Simulation summary

| Formula | Symmetry | measured | Functional | Result |
|---|---|---|---|---|
| 14H-SiC | #156 | SiC (4H, P63mc): hole mass = 0.66 m_e (in the basal plane, uppermost valence band, optically detected cyclotron resonance); SiC (6H, P63mc): hole mass = 1.85 m_e (along c) | r2SCAN meta-GGA | hole eff. mass (ab plane) 1.2 mₑ; hole effective mass along c 2.9 mₑ |
| Pu2O2S | #164 | - | r2SCAN meta-GGA | hole eff. mass (ab plane) 5.9 mₑ; hole effective mass along c 1.7 mₑ |
| Rb2Te | #194 | - | r2SCAN+rVV10 | hole eff. mass (ab plane) 1.3 mₑ; hole effective mass along c 0.34 mₑ |
| V12Sr16O39 | #1 | - | r2SCAN+U | hole effective mass along the a axis 1.0 mₑ; effective mass of holes at 8° to the ac-plane normal 3.5 mₑ |